{"formula": "Mo2 Nb1 S8 W1", "sg": "P-6m2", "xc": "LDA", "enthalpy of formation [eV per atom]": -1.3}